Computed values

Formula  Space group  Method  Volume [Å³ per atom]
Co3Ge  Cmcm  r2SCAN meta-GGA  11
Al3C4  P63/mmc  r2SCAN meta-GGA  11